Calculated properties

alpha-Al2O3 (space group R-3c), In on Al's site, charge -1, spin 1/2, about C3 symmetry, nucleus: Al with 6 O at 1.82 to 1.99 Å, 3.74 Å from the atom with the most spin, mean of 3 alike | HSE06 (remark: this charge is never the stable one; the isotropic part lacks core polarization) | aluminum-27 A-tensor principal value closest to zero: 5.39 MHz | intermediate-magnitude principal value of the ²⁷Al hyperfine tensor: 5.69 MHz | principal ²⁷Al hyperfine coupling of largest magnitude: 6.21 MHz